DFT results

GGA-PBEsol gives LuRbTe2 (I4/mcm) an orientationally averaged effective hole mass (harmonic average) of 0.918 m0.